## YMgPd₂In₄ (Amm2)
DFT-r2SCAN results
indium 5p occupation number per atom: 2.3
occupied In 5p band center relative to the Fermi level: -3.01 eV

## (C₁₂H₁₀O₄N₂)Cl₂ (C2)
r2SCAN+rVV10 results
nitrogen 2p occupation number per atom: 3.4
occupied N 2p band center relative to the valence band maximum: -6.58 eV
chlorine 3p occupation number per atom: 5.7
occupied Cl 3p band center relative to the valence band maximum: -0.42 eV